Crystal, Space group, System, Functional, Calculated widest gap in the density of states around EF [eV], Calculated gap between the highest occupied and lowest unoccupied levels [eV]
orthorhombic YSc7N8 (yttrium scandium nitride), No. 47, "aluminum-for-scandium substitution (Al_Sc) (site 3 of 4), sublattice concentration 1/14", PBE0, 1.717, 1.717